At the r²SCAN+rVV10 level, Cu2TaPN4 in I-4 shows a formation enthalpy of -0.5 eV/atom.

At the HSE06 level, Rb2PtSbAs in Pnma shows a calculated direct band gap of 1.91 eV.

At the r2SCAN level, Mg3ScN3 in R-3 shows a calculated energy gap of 2.7 eV.

At the r2SCAN level, MgP2H4 in P-4m2 shows an average volume per atom of 18 Å3/atom.